According to r2SCAN+rVV10, a hydroxylated β-Ga$_2$O$_3$(010) slab with terminal and bridging OH densities of 5.8 and 5.8 nm⁻², respectively, plus 1.5 adsorbed HF per nm² (1.37 nm² cell) has an initial-state mean Bader charge of the surface oxygen atoms that go on to bond 1 added H of -1.26 e and a mean Bader charge of surface O bonded to 1 added H, after modification of -1.21 e. At the r2SCAN + transition-state theory level, interstitial H in amorphous In-Ga-Zn oxide (In:Ga:Zn = 2:1:2) (161-atom sample no. 7) (remark: a learned potential made the glass; not checked against measurements) shows a H/D diffusivity ratio, D$_H$/D$_D$, at 100 °C of 1.6, a H/D diffusivity ratio, D$_H$/D$_D$, at 200 °C of 1.5, a H/D diffusivity ratio, D$_H$/D$_D$, at 300 °C of 1.4 and a H/D diffusivity ratio, D$_H$/D$_D$, at 400 °C of 1.4. According to r2SCAN+rVV10, GaN in the sodium chloride structure with Be occupying 4.17% of the cation positions and O occupying 4.17% of the anion positions (stress-free, one quasi-random Ga46Be2N46O2 cell) has an effective coordination of O atoms of 5.0 and an average bond length of O of 2.106 Å. At the rev-vdW-DF2 level, an adlayer of NiCp on Al/Ni-terminated NiAl(110) (1.64 nm² cell) shows an electron work function at a surface coverage of 4.3 nm⁻² of 4.12 eV and a q$_{Bader}$ per adsorbate (average, 4.3 nm⁻²) of -0.60 e. According to HSE06, a complex of substitutional Ge and a N interstitial defect in elemental silicon (Si) (charge 0, spin 1/2, about Cs symmetry, nucleus: Si with 1 N at 1.77 Å and 4 Si at 2.33 to 2.66 Å, 2.66 Å from the atom with the most spin) (remark: rough, as it's sensitive to the k-mesh; the isotropic part lacks core polarization) has a ²⁹Si A-tensor principal component of least magnitude of -15.5 MHz, a ²⁹Si principal hyperfine coupling constant (intermediate in magnitude) of -17.5 MHz and a largest-magnitude principal component of A(²⁹Si) of -21.7 MHz. At the ωB97M-V//r2SCAN+rVV10 level, the etch step (*Si)2(*SiH)GeH + H2O(g) → (*Si)(*SiH)GeH(OH) + *SiH (H2O breaking the Ge-Si back bond) on Si$_{0.5}$Ge$_{0.5}$(100)-(2×1) surface, each dimer atom capped by one H (at a site where one Ge atom starts bonded to H at 1.54, Si at 2.40, Si at 2.41, Si at 2.44 Å, 1.22 nm² cell) (remark: r2SCAN+rVV10 missed its lab check on barriers; one random arrangement of the alloy) shows an activation energy from the adsorbed state of 2.02 eV, a transition-state energy relative to the separated reactants of 1.75 eV, a reverse barrier of 1.11 eV and an effective activation energy E$_a$,eff (largest uphill climb from any state to a later one) of 2.02 eV. At the rev-vdW-DF2 on r2SCAN+rVV10 geometries level, the reaction Si-O + NH3 → Si-NH2 + H-O of one molecule with one Si-O bond in amorphous phase of Si$_2$N$_2$O (at one 1.64 Å bond picked as typical, with the attacked Si bonded to 1 O and 3 N, and the leaving O to 2 Si at an angle of 114° to the bond) (remark: barely checked against measurements; a learned potential made the glass; probably about 0.2 eV too low, to judge by coupled cluster on molecules; the attacked bond doesn't fully break) shows a transition-state energy relative to the gas-phase molecule and pristine glass of 2.81 eV. At the PBEsol level, wz-GaN ((0001) film at -1% biaxial strain) (remark: not checked against measurements) shows a static dielectric constant perpendicular to c at fixed strain of 9.82 and a static dielectric constant along c at fixed strain of 11.04. At the r2SCAN + T-matrix and Boltzmann transport level, a Zr-on-In substitution in c-indium sesquioxide (C2-symmetric In site, charge +1, no free-carrier scattering, 1e20 defects/cm³) (remark: this method missed its lab check on dopants that give free carriers; the defect's scattering is probably a little low) shows a mean phonon relaxation rate due to defect scattering at 0.5 THz of 0.0033 ns⁻¹, a mean phonon relaxation rate due to defect scattering at 1 THz of 0.059 ns⁻¹, a mean phonon relaxation rate due to defect scattering at 1.5 THz of 0.33 ns⁻¹, a mean phonon relaxation rate due to defect scattering at 2 THz of 1.2 ns⁻¹, a mean phonon relaxation rate due to defect scattering at 3 THz of 9.9 ns⁻¹ and a mean phonon relaxation rate due to defect scattering at 4 THz of 15 ns⁻¹. At the harmonic transition-state theory on r2SCAN+rVV10//rev-vdW-DF2 level, *Al(CH$_3$)Cl → *Al(CH$_3$) + *Cl on the Al/Rh-terminated RhAl(110) facet (remark: the same calculation in rev-vdW-DF2 missed its lab check on barriers) shows a log10 of the forward rate constant in s⁻¹ at 200 °C of 12.3, a log10 of the forward rate constant in s⁻¹ at 300 °C of 12.4, a log10 of the forward rate constant in s⁻¹ at 400 °C of 12.4 and a log10 of the reverse rate coefficient in s⁻¹ per surface site at 300 °C, for unit coverages of the reacting species of 10.6. At the r2SCAN+rVV10 level, the etch step (*O)3SiF + CF4(g) → (*O)2SiF2 + *OCF3 (CF4 breaking the Si-O back bond) on F-terminated α-cristobalite SiO$_2$(101) (4.9 F nm⁻²) (1.63 nm² cell) (remark: charges from the smooth valence density) shows a transition-state Bader charge summed over all atoms of the incoming gas of -0.06 e and a net charge of the gas-derived atoms from Bader analysis of the adsorbed product state of -0.27 e. According to r2SCAN+rVV10, the reaction Si-CH3 + H2O → Si-OH + CH4 of one molecule with one Si-CH3 bond in OSG (SiCOH) with two methyl groups per three Si atoms (modeled as Si$_{27}$C$_{18}$O$_{45}$H$_{54}$) (at one 1.83 Å bond picked for a low transition state, with the attacked Si bonded to 3 O and 1 C, and the leaving C to 3 H and 1 Si at angles of 110°, 111° and 113° to the bond) (remark: not checked against measurements; the glass is a bond-switching model) has an E(pre-reaction complex) − E(empty glass) − E(free molecule) of -0.44 eV.